First-principles data

Hf₃S₄SeTe, freestanding sheet by PBE (remark: doubtful: the cell and its end members may not have kept one structure) → alloy formation energy referenced to the corresponding Hf₃Se₅Te and Hf₃S₅Te sheets -0.260 meV per atom